Calculated properties

Within r2SCAN+U, Na6MnF12 (P-1) is found to have a n(Mn 3d) per atom summed over filled states of 4.6, a barycentre of the filled part of the Mn 3d band referenced to the valence band edge Ev of -4.40 eV, a n(F 2p) per atom summed over filled states of 5.6 and a barycentre of the filled part of the F 2p band referenced to the valence band edge Ev of -2.26 eV. RhIrIn2 (P4/mmm) was studied in r2SCAN, where its n(In 5p) per atom summed over filled states equals 2.0 and its normalized first moment of the occupied In 5p projected density of states about EF equals -4.57 eV. Within r2SCAN, Zr3Ir (Cmcm) is found to have a n(Zr 4d) per atom summed over filled states of 3.1, a normalized first moment of the occupied Zr 4d projected density of states about EF of -1.73 eV, a n(Ir 5d) per atom summed over filled states of 7.9 and a normalized first moment of the occupied Ir 5d projected density of states about EF of -3.36 eV. Within r2SCAN, Cs4PtTe (P4/mmm) is found to have a n(Te 5p) per atom summed over filled states of 5.4 and a barycentre of the filled part of the Te 5p band referenced to the valence band edge Ev of -0.72 eV. Sc3HfRu4 (R-3m) was studied in r2SCAN, where its n(Sc 3d) per atom summed over filled states equals 1.8, its normalized first moment of the occupied Sc 3d projected density of states about EF equals -1.83 eV, its n(Hf 5d) per atom summed over filled states equals 2.9, its normalized first moment of the occupied Hf 5d projected density of states about EF equals -2.31 eV, its n(Ru 4d) per atom summed over filled states equals 7.5 and its normalized first moment of the occupied Ru 4d projected density of states about EF equals -1.79 eV. Within r2SCAN, Ba2Pt4CuAs3 (P-4m2) is found to have a n(As 4s) per atom summed over filled states of 1.7, a normalized first moment of the occupied As 4s projected density of states about EF of -11.61 eV, a n(As 4p) per atom summed over filled states of 3.8 and a normalized first moment of the occupied As 4p projected density of states about EF of -4.08 eV. Within r2SCAN, Lu2Si2O7 (P43212) is found to have a n(Lu 5d) per atom summed over filled states of 1.2, a barycentre of the filled part of the Lu 5d band referenced to the valence band edge Ev of -2.87 eV, a n(Lu 4f) per atom summed over filled states of 14, a barycentre of the filled part of the Lu 4f band referenced to the valence band edge Ev of -1.38 eV, a n(Si 3p) per atom summed over filled states of 0.9 and a barycentre of the filled part of the Si 3p band referenced to the valence band edge Ev of -4.02 eV. Ni2AuTe3 (P-3m1) was studied in r2SCAN, where its n(Ni 3d) per atom summed over filled states equals 8.9, its normalized first moment of the occupied Ni 3d projected density of states about EF equals -1.92 eV, its n(Au 5d) per atom summed over filled states equals 9.8, its normalized first moment of the occupied Au 5d projected density of states about EF equals -3.57 eV, its n(Te 5s) per atom summed over filled states equals 1.9 and its normalized first moment of the occupied Te 5s projected density of states about EF equals -11.57 eV. La2Mg3Pd2Al (Cm) was studied in r2SCAN, where its n(Al 3p) per atom summed over filled states equals 2.5 and its normalized first moment of the occupied Al 3p projected density of states about EF equals -2.16 eV. Within r2SCAN, Ba2Pd4AgGa3 (P-4m2) is found to have a n(Ga 4s) per atom summed over filled states of 1.4, a normalized first moment of the occupied Ga 4s projected density of states about EF of -6.28 eV, a n(Ga 4p) per atom summed over filled states of 2.2 and a normalized first moment of the occupied Ga 4p projected density of states about EF of -2.56 eV. Within r2SCAN, Ca3PdAu (P21/c) is found to have a n(Pd 4d) per atom summed over filled states of 9.7, a normalized first moment of the occupied Pd 4d projected density of states about EF of -2.97 eV, a n(Au 5d) per atom summed over filled states of 9.9 and a normalized first moment of the occupied Au 5d projected density of states about EF of -4.83 eV. Sc12Ni6Bi (Im-3) was studied in r2SCAN, where its n(Bi 6p) per atom summed over filled states equals 4.1 and its normalized first moment of the occupied Bi 6p projected density of states about EF equals -3.34 eV.